{"formula": "silica ferrierite with 0 Ge and zinc sited at framework gallium", "xc": "PBE-D4", "binding energy of CO [kJ mol⁻¹]": 63.7, "binding energy of CO2 [kJ mol⁻¹]": 59.3, "density [g/cm3]": 2.04, "pore limiting diameter [Å]": 3.3}